MoScB2 in Amm2, no. 38; DFT-HSE06; calculated band gap: 0.00 eV